First-principles data

Calculations on Li3SnSiO4(BO3) (P21/m) with r²SCAN yield a m<sub>e</sub>*[010] of 0.48 m_e, an effective mass of electrons at an angle of 7° to [10−1] of 0.62 m_e and an electron effective mass at 23° from the normal to the bc plane of 0.66 m_e.